Computed values

r²SCAN+rVV10 run on As3 Cd2 P1 Si2 (C2), point defect Ge(P), 1 out of 4 finished: net spin magnetic moment per cell = 1 Bohr magnetons, maximum local spin moment = 0.202 Bohr magnetons
HSE06+D3(BJ) run on germanium disulfide (P2_1/c) finished: hole effective mass m_h* harmonically averaged over directions = 0.769 m0
PET-OMat-S (machine-learned potential) run on Al2 Co8 Nb1 Ti1 (P3m1), neutral point defect Co(Al) (next to 3 Al, 12 Co and 1 Ti), 36-atom supercell, referenced to the pure elements finished: formation enthalpy = 1.1 eV
rVV10 run on H1 Se2 V1 (R3m) (remark: without LO-TO splitting) finished: highest Γ-point phonon frequency = 1004 cm-1
LDA run on Al1 As1 Zr4 (P4/mcc), neutral point defect V(Zr), 24-atom supercell, referenced to the pure elements (remark: doubtful: it includes the strain energy of another functional's geometry) finished: formation enthalpy = 3.9 eV
HSE06 run on Ir2 Ti3 Zr3 (R32) (remark: doubtful: it includes the strain energy of another functional's geometry) finished: ΔH_f = -0.5 eV per atom
HSE06 run on RuPtNi2Al2, (110) film, about 8 Å thick finished: computed band-gap energy = 0.0 eV
SCAN+rVV10 run on Mg2Pt6B (Fm-3m), neutral Mg-on-Pt antisite, 36-atom cell finished: DOS within ~0.4 eV of E_F = 0.320 states/eV per atom
SevenNet-l3i5 (machine-learned potential) run on gittinsite (CaZrSi2O7), point defect B(Si), 1 out of 6 finished: substitutional energy = 3.7 eV
HSE06 run on Au5 In1 Y4 (1 1 0) (P4/mmm), slab thickness = 5.0 Å finished: computed band-gap energy = 0.0 eV
r²SCAN run on Ti3Pd4 (R-3), neutral Ti-on-Pd antisite (14-fold site), 28-atom cell, Pd-rich finished: formation enthalpy = 2.4 eV
r²SCAN run on Hf2 Pd1 Pt3, (110)-cut slab, thickness ≈ 7 Å, Ni substituted for the outermost Pd finished: DOS within ~0.2 eV of E_F = 0.494 states/eV per atom
HSE03 run on YPt2Cu (I4/mmm), (100) surface, 6.1 Å film (remark: doubtful: it includes the strain energy of another functional's geometry) finished: surface energy = 1.5 J/m2
HSE06 run on YCoSi (P4/nmm), neutral Si-on-Co antisite, 24-atom cell, from the pure elements (remark: doubtful: it includes the strain energy of another functional's geometry) finished: formation enthalpy = -0.3 eV
PBEsol run on Mg1 Se2 Zn1 (Pmn2_1) finished: conduction-band effective mass = 0.14 m0
WC run on In1 S1 Se2 Y4 (I4/mmm) finished: computed band-gap energy = 0.0 eV